Computed values

ferroelectric orthorhombic hafnium oxide, Mo(i) | DFT (r2SCAN) | nearest-neighbour Mo–O distance, charge state 0 2.11 Å
C-type yttrium oxide, Mo(i) | DD-RSH-CAM | nearest-neighbour Mo–O distance, charge state +6 1.87 Å | nearest-neighbour Mo–O distance, charge state +5 1.86 Å | nearest-neighbour Mo–O distance, charge state +4 1.99 Å | nearest-neighbour Mo–O distance, charge state +3 2.11 Å | nearest-neighbour Mo–O distance, charge state +2 2.16 Å | nearest-neighbour Mo–O distance, charge state +1 2.25 Å
PZT 50/50 (Pb2ZrTiO6) (R3m), Mo(Zr) | DFT (r2SCAN) | nearest-neighbour Mo–O distance, charge state -1 2.07 Å | off-center distance of the Mo dopant, charge state -1 0.12 Å
B-Nb2O5 (C2/c), interstitial Mo | DFT (r2SCAN) | nearest-neighbour Mo–O distance, charge state +6 1.76 Å | nearest-neighbour Mo–O distance, charge state +1 1.99 Å | nearest-neighbour Mo–O distance, charge state 0 2.03 Å